First-principles data

formula; symmetry; case; theory; remark; result
TaVSi(100) slab; P4/nmm; d_slab = 15.8 Å; PET-OMat-S (machine-learned potential); -; specific surface energy 2.73 J/m^2
Ag3Cu2Al2; R3m; -; rev-vdW-DF2; -; DOS within ~0.4 eV of EF 0.292 states/eV per atom
Hf3ZrPd2; P4mm; -; vdW-DF3-opt2; -; DOS within ~0.4 eV of EF 0.670 states/eV per atom
TiPdNiAu(100) slab; I-4m2; d_slab = 11.5 Å; r2SCAN; -; "average nearest-neighbor distance 2.622 Å; extent of the slab's atomic coordinates along the surface normal 9.933 Å; shortest interatomic contact 2.496 Å"
TiCoSn(010) slab; Pnma; d_slab = 8.1 Å; r2SCAN; -; DOS within ~0.2 eV of EF 0.980 states/eV per atom
Pd6Cu2Ge; C2/m; -; PBEsol; without LO-TO splitting; highest Γ-point phonon frequency 241 cm-1
HfCoIn5; P4/mmm; Cd atom occupying an In lattice site (12-fold site), 1 out of 20; r2SCAN+rVV10+SOC; -; DOS within ~0.4 eV of EF 0.407 states/eV per atom
pyrite-type PbO2(110) slab; -; d_slab = 7.6 Å; LDA; doubtful: it includes the strain energy of another functional's geometry; specific surface energy 1.20 J/m^2
HfZrTiS6; P3m1; Se atom occupying a S lattice site (site 6 of 6), 1 out of 24; optB88-vdW; -; "calculated width of the largest electronic gap close to EF 0.463 eV; calculated electronic gap between occupied and empty levels 0.463 eV"
PtCuZn3(001) slab; C2/c; d_slab = 8.7 Å; HISS; -; E_vac − EF 4.80 eV
SC16 GaAs; -; Bi atom occupying an As lattice site, 1 out of 16; r2SCAN; -; ΔE_sub 1.09 eV
Hf4RuZn3; P4/mmm; -; PET-OMAD-S (machine-learned potential); -; "Hill shear modulus 51.81 GPa; Young's modulus E in the Hill approximation 137.2 GPa; c11 180.1 GPa; c12 106.0 GPa; c13 112.6 GPa; c33 152.1 GPa"
GdCuO2(11-20) slab; R-3m; d_slab = 7.2 Å; HLE16; -; magnetic moment per atom 1.75 μ_B/atom
Ca2LaBiO6; R-3; -; PBEsol; -; formation energy per atom -2.44 eV/atom
Ba2ZnO3; C2/c; Ru atom occupying a Zn lattice site, 1 out of 4; WC; -; calculated electronic gap between occupied and empty levels 0.219 eV
PtNiAgAl3(11-20) slab; P3m1; d_slab = 4.3 Å; HSE06; doubtful: it includes the strain energy of another functional's geometry; specific surface energy 1.50 J/m^2